Simulation summary

Task: estimate the MACE-MPA-0 (machine-learned potential) result for Pb3GeS4 (Amm2).
Answer: cell volume per atom 26.2 A^3/atom